Ac1 H1 S1 in P6_3/mmc, hexagonal by r2SCAN meta-GGA -> centroid of the occupied S 3p PDOS (E_VBM = 0) -1.33 eV
K2BaPaTe4 in P2/m by r²SCAN+rVV10 -> centroid of the occupied Pa 5f PDOS (E_VBM = 0) -0.66 eV, tellurium 5s occupation number per atom 1.7, centroid of the occupied Te 5s PDOS (E_VBM = 0) -10.41 eV, tellurium 5p occupation number per atom 4.9, centroid of the occupied Te 5p PDOS (E_VBM = 0) -2.01 eV
Ge1 Pt1 Se3 in C2/m, monoclinic by r²SCAN+rVV10 -> centroid of the occupied Se 4p PDOS (E_VBM = 0) -3.26 eV
Cs4 Se9 Sn3 Sr1 in R3, rhombohedral by r²SCAN+rVV10 -> centroid of the occupied Se 4p PDOS (E_VBM = 0) -1.34 eV
Ag2 Eu1 Ge1 Se4 in I222, orthorhombic by r²SCAN+rVV10 -> centroid of the occupied Ge 4s PDOS (E_VBM = 0) -10.96 eV, germanium 4p occupation number per atom 2.3, selenium 4p occupation number per atom 4.6, centroid of the occupied Se 4p PDOS (E_VBM = 0) -3.97 eV
Cl3 I3 Se1 Tl8 in R-3m, rhombohedral by r²SCAN+rVV10 -> centroid of the occupied I 5p PDOS (E_VBM = 0) -1.86 eV, chlorine 3p occupation number per atom 5.4, centroid of the occupied Cl 3p PDOS (E_VBM = 0) -2.88 eV
Cu1 Gd2 K1 Se4 in Cmcm, orthorhombic by r²SCAN+rVV10 -> centroid of the occupied Cu 3d PDOS (E_VBM = 0) -1.84 eV, selenium 4p occupation number per atom 4.8, centroid of the occupied Se 4p PDOS (E_VBM = 0) -2.65 eV
Tl4HgI6 (tetrathallium mercury hexaiodide) in P4/mnc, tetragonal by r²SCAN+rVV10 -> centroid of the occupied I 5p PDOS (E_VBM = 0) -1.57 eV
Cl5 In1 Zn1 in C2/c, monoclinic by r²SCAN+rVV10 -> centroid of the occupied Cl 3p PDOS (E_VBM = 0) -1.44 eV
Na3ScU2Te6 in C2/m by r²SCAN+rVV10 -> centroid of the occupied Te 5s PDOS (E_VBM = 0) -11.19 eV, tellurium 5p occupation number per atom 4.7, centroid of the occupied Te 5p PDOS (E_VBM = 0) -2.80 eV
K2SnS4 in C2/m by r²SCAN+rVV10 -> centroid of the occupied S 3p PDOS (E_VBM = 0) -2.31 eV
Au1 Ba1 S3 Y1 in Cmcm, orthorhombic by r2SCAN meta-GGA -> centroid of the occupied S 3p PDOS (E_VBM = 0) -2.58 eV